{"compound": "tetragonal Pb2HfTaO6", "space_group": "P4/mmm", "method": "MACE-MPA-0 (machine-learned potential)", "lowest optical phonon frequency at Γ (imaginary shown as negative) [cm^-1]": -64.29}
{"compound": "tetragonal Fe5CoPtNi", "space_group": "P4/mmm", "system": "-1.6% [010] uniaxial strain", "method": "GGA-PBEsol", "net spin moment [μB/atom]": 1.9}